DFT results

crystal & space group & functional & result \\
\hline
Sr6Te5Se & C2/m & r²SCAN+rVV10 shifted to the HSE06 gap & calculated excess of the optical onset over the energy gap 0.71 eV; absorption threshold for vertical transitions at α = 10 μm⁻¹ 3.37 eV; linear absorption coefficient (direct transitions, 589 nm) 0.00 per μm; ideal solar cell efficiency η (thickness L = 0.5 μm, direct absorption) 2.2 % \\
Zr$_4$HfSc$_2$ & #160 & r²SCAN & magnetisation μ$_{0M}$ 0.019 T; spin polarization of the density of states at the Fermi level -2 % \\
C$_{15}$H$_{22}$O$_2$ & #4 & r²SCAN+rVV10 & V/N 8.0 Å3/atom \\
OsTiLaO$_6$ & #149 & r²SCAN & effective mass of electrons in the (001) plane 14 m_e \\
Cu$_2$Ba$_3$Si$_4$ & #12 & r²SCAN & d$_{NN}$(Cu–Si) 2.38 Å; Si–Si nearest-neighbor distance 2.39 Å; d$_{NN}$(Ba–Si) 3.44 Å \\
Yb & #194 & r²SCAN & per-atom electron population of the occupied Yb(5d) states 1.5; ytterbium 5d band centre (filled states only, Fermi level at zero) -1.19 eV; per-atom electron population of the occupied Yb(4f) states 13.8; ytterbium 4f band centre (filled states only, Fermi level at zero) -0.37 eV \\
wöhlerite (NbZrCa$_4$Na$_2$Si$_4$O$_{17}$F) & - & r²SCAN & mean atoms-in-molecules (AIM) charge on F -0.86 e \\
SnPa$_2$CoO$_8$ & #65 & r²SCAN+U shifted to the HSE06 gap & zero-frequency electronic refractive index 2.06; optical dielectric constant 4.25; RI at 589 nm 2.11; Δn(λ → ∞) 0.139; optical birefringence at 589 nm 0.146; constringence 31 \\
NiO$_{4}$P & C2, #5 & r²SCAN+U & mean atoms-in-molecules (AIM) charge on Ni 1.52 e; mean atoms-in-molecules (AIM) charge on P 3.87 e; mean atoms-in-molecules (AIM) charge on O -1.35 e \\
VAmSrO$_4$ & #107 & r²SCAN+U & maximum ρλ over the transport axes 396 ×10⁻¹⁶ Ω m²; transport spin polarization 100 % \\
FeSnB$_2$O$_6$ & #2 & r²SCAN+U shifted to the HSE06 gap & absorption threshold for vertical transitions at α = 1 μm⁻¹ 4.45 eV; calculated excess of the optical onset over the energy gap 1.43 eV; absorption threshold for vertical transitions at α = 10 μm⁻¹ 5.77 eV; linear absorption coefficient (direct transitions, 589 nm) 0.00 per μm; ideal solar cell efficiency η (thickness L = 0.5 μm, direct absorption) 0.4 % \\
MgMn$_2$O$_9$P$_2$ & #62 & r²SCAN+U & mean Mg Bader volume 5.7 Å³; mean Mn Bader volume 8.1 Å³; mean P Bader volume 2.7 Å³; mean O Bader volume 14.7 Å³ \\